AlNb2TiC3 [#160]
functional: optB86b-vdW
computed band gap: 0.00 eV

ordered VW0.5Mo0.5 [#225]
functional: PET-MAD-S 1.6 (machine-learned potential)
mean atomic volume: 14.6 Å^3/atom

MgSi2 [#166]
functional: HSE06 hybrid DFT
average DOS within approximately ±0.2 eV of the Fermi level: 0.222 states/eV per atom
Fermi velocity averaged over the Fermi surface: 8.598 10⁵ m/s

YNiB2 [Amm2], at 6 GPa
functional: DFT (PBEsol)
remark: without LO-TO splitting
ω_max(Γ): 1040 cm⁻¹

Re3Se4Te2 [#164]
functional: r²SCAN+rVV10
remark: doubtful
spin polarization near E_F: 48.82 %

Al2GaBN4 [#121], -3% biaxial strain in the (001) plane, other dimensions held
functional: r2SCAN meta-GGA
computed minimum direct energy gap: 3.798 eV

YLaO3 [#164]
functional: r2SCAN meta-GGA
lowest optical-branch frequency at the BZ center (negative for an imaginary mode): 71.64 cm⁻¹
direction-averaged lattice contribution to the thermal conductivity at 300 K: 3.223 W m-1 K-1
lattice contribution to the thermal conductivity normal to the c axis at 300 K: 3.246 W m-1 K-1
lattice contribution to the c-axis thermal conductivity at 300 K: 3.175 W m-1 K-1
isotopically pure lattice thermal conductivity κ_pure at 300 K, averaged over x, y and z: 3.224 W m-1 K-1

KSbS2 [P-3m1]
functional: PET-OMAD-S+D3(BJ) (machine-learned potential)
mean atomic volume: 24.5 Å^3/atom

IrAg2CuAl4 [P3m1]
functional: r2SCAN meta-GGA
mean atomic volume: 15.7 Å^3/atom

ordered Sn0.2Ge0.1Si0.7 [#44]
functional: r2SCAN meta-GGA
heat of formation: 0.10 eV atom⁻¹

ordered Cs0.5Na0.5Cl [#129]
functional: DFT (PBEsol)
remark: without LO-TO splitting
ω_max(Γ): 235 cm⁻¹

Ni6In5Sn [R32], +0.75% shear strain between [0001] and [1-100]
functional: PET-OMAD-S (machine-learned potential)
lowest optical-branch frequency at the BZ center (negative for an imaginary mode): 56.22 cm⁻¹

Te2Se [#186]
functional: evGW0@PBEsol
computed band gap: 0.71 eV

Cu2NiIr [#99]
functional: PET-OMat-S (machine-learned potential)
heat of formation: 0.07 eV atom⁻¹

AlCuSi2O6 [#155]
functional: r2SCAN meta-GGA
remark: without LO-TO splitting
ω_max(Γ): 875 cm⁻¹

NbTiSi2As2 [#99]
functional: BEEF-vdW
average DOS within approximately ±0.2 eV of the Fermi level: 0.318 states/eV per atom

Nb3CN2 [#8]
functional: HSE06 hybrid DFT
computed band gap: 0.00 eV

ordered Ga0.5Al0.5As0.25P0.75 [#156]
functional: HSE06 hybrid DFT
computed band gap: 1.93 eV

SnBiTlHgBr4 [#8]
functional: HSEsol
mean atomic volume: 35.7 Å^3/atom

CsTl2NbTe4 [I-42m]
functional: DD-r²SCANH
computed band gap: 2.50 eV

Mg4SnC2Sb [P-6m2]
functional: PET-OMAD-S (machine-learned potential)
mean atomic volume: 17.7 Å^3/atom

ilmenite IrMnO3
functional: HSE06 hybrid DFT
remark: not the ground state
largest on-site spin moment: 4.265 μB

ordered In0.75Ga0.25BiS [#1]
functional: r²SCAN+D3(BJ)
theoretical density: 6.492 g/cm3
mean NN distance: 2.584 angstrom
lattice parameter a: 6.480 angstrom
length of lattice vector b: 7.966 angstrom
unit-cell edge length c: 8.064 angstrom
average distance from In to its 4 nearest neighbors: 2.645 angstrom

AlCoRu [#63], -0.8% biaxial strain in the (001) plane
functional: HSE12
total magnetic moment per atom: 0.93 μB/atom

Ni4CoZr [#216], at 2.5 GPa
functional: r²SCAN+SOC
total magnetic moment per atom: 0.42 μB/atom

Co3Ru3MoTi [#99]
functional: DFT (PBEsol)
K_0: 279 GPa

SnMgTe2 [#166]
functional: MACE-MPA-0 (machine-learned potential)
K_0: 41 GPa

RhAlTi2 [#123]
functional: r2SCAN meta-GGA
remark: without LO-TO splitting
ω_max(Γ): 367 cm⁻¹

Pt6NbTi [#123]
functional: PET-MAD-S 1.6 (machine-learned potential)
elastic tensor component C44: 118.2 GPa
VRH Poisson's ratio: 0.262
aggregate compressional wave velocity V_P: 4.497 km s⁻¹
v_t (polycrystal): 2.554 km s⁻¹
Θ_D (elastic): 339.9 K

CsAcTe2 [P63/mmc]
functional: PET-MAD-S 1.6 (machine-learned potential)
VRH shear modulus G: 14.96 GPa
VRH-averaged elastic modulus E: 36.90 GPa
elastic tensor component C11: 43.32 GPa
elastic tensor component C12: 15.09 GPa
elastic tensor component C13: 11.90 GPa
elastic tensor component C33: 43.29 GPa

LaAuGa2Al4 [P4/mmm]
functional: r²SCAN+SOC
heat of formation: -0.56 eV atom⁻¹

MgLiKSe2 [#119]
functional: DFT (PBEsol)
remark: doubtful: two programs disagree under PBEsol
direction-averaged lattice contribution to the thermal conductivity at 300 K: 1.403 W m-1 K-1
lattice contribution to the thermal conductivity normal to the c axis at 300 K: 1.744 W m-1 K-1
isotopically pure lattice thermal conductivity κ_pure at 300 K, averaged over x, y and z: 1.440 W m-1 K-1